Task: estimate the DFT-HSE06 result for the point defect Mn_Te in paratellurite (tellurium dioxide) (remark: less sure for a partly filled d or f shell; a charge may not be stable; the host's gap may be too narrow; this method missed its lab check).
Answer: (+2/+3) thermodynamic transition level above the valence band edge 0.02 eV, (+2/+3) thermodynamic transition level below the conduction band edge 4.18 eV, (0/+2) thermodynamic transition level above the valence band edge 0.14 eV and (0/+2) thermodynamic transition level below the conduction band edge 4.05 eV

Q: What does RPBE//rev-vdW-DF2 give for the reaction TiCl4* → TiCl3* + Cl* on Al-terminated Al3Ti(110) precovered with 3.6 CH3CH(CH2)CH3 per nm² (1.4 nm² cell) (remark: the layer rearranges into a higher form than its reference, and a lower one may exist; getting through the layer probably has a higher barrier; it binds differently on the clean surface)?
A: The ΔEa,app (covered − clean), with gas-phase reference states is 3.41 eV.

Q: What does collision-limit rate theory on ωB97M-V//ωB97X-D3(BJ) give for the gas-phase reaction Al(NH2)Cl2 + NH3 → Al(NH2)2Cl + HCl (remark: this method missed its lab check on rates; no saddle was found, and the real rate may be far lower; the pair may be trapped as a complex)?
A: The log10 of an upper limit on the reaction probability per collision at 100 °C in the high-pressure limit is -9.2, the log10 of an upper limit on the reaction probability per collision at 200 °C in the high-pressure limit is -7.3, the log10 of an upper limit on the reaction probability per collision at 300 °C in the high-pressure limit is -6.0 and the log10 of an upper limit on the reaction probability per collision at 400 °C in the high-pressure limit is -5.1.

Task: estimate the RPBE at r²SCAN's lattice result for the (C_As–As_B) defect complex in cubic boron arsenide (charge state -1, C_3v symmetry) (remark: the cell may be too small; may depend on the cell's size and k-points).
Answer: average distance between the defect C atom and 3 neighboring B atoms 1.645 angstrom

Q: What does ωB97X-D3(BJ) give for the gas-phase ligand exchange Ru(EtCp)(dmpd) + AlCl3 → Ru(EtCp)Cl + Al(dmpd)Cl2 (dmpd: 2,4-dimethylpentadienyl)?
A: The length of the newly formed Ru–Cl bond in the first product is 2.26 angstrom, the Mayer bond order of the new Ru-Cl bond in the first product is 0.87, the Hirshfeld stockholder charge on the first product's ruthenium atom is 0.32 e, the r(Al–C) for the bond formed in the second product is 1.99 angstrom, the Al-C Mayer BO (bond formed, product 2) is 1.73 and the Hirshfeld charge on Al in the second product is 0.40 e.

Q: What does PBEsol ΔSCF on r²SCAN+rVV10 geometries give for a Cl atom (in Cl2Si; bonded to Si, and to Hf of the surface) of the adsorbed product of the step SiCl3* → SiCl2* + Cl* (earlier: Si2Cl6 dissociates at its bond to SiCl3; SiCl3 = trichlorosilyl) on bare monoclinic HfO2(-111) (coverage 0.76 per nm²) (remark: not checked against measurements; the product may have lower forms)?
A: The ΔBE(Cl 2p3/2) vs. Cl bonded to Si in Si2Cl6(g) is -1.02 eV.

Q: What does HSE06 (partly with r²SCAN force constants) + T-matrix give for the point defect Pd_Si in 3C-silicon carbide (net charge +2 e) (remark: not checked against measurements; the defect's scattering is probably a little low; a charged defect's resonance can depend on the cell's size; from a small supercell, whose images affect the defect strongly)?
A: The lowest resonant phonon-scattering frequency, sharp or broad, from the scattering phase shifts is 4.3 THz.

Q: What does DFT-r2SCAN give for migration of the chlorine interstitial in ruthenium dioxide (RuO2) (P42/mnm) (stable configuration: substitutional Cl on the O sublattice plus the ejected O atom) (remark: not checked against measurements; run without spin, though r2SCAN would give the crystal moments; an unconverged hop may be higher; reaching this path from the most stable site may cost more)?
A: The migration barrier for 3D diffusion without ZPE correction is 1.02 eV and the 3D migration energy barrier Em with zero-point correction is 1.00 eV.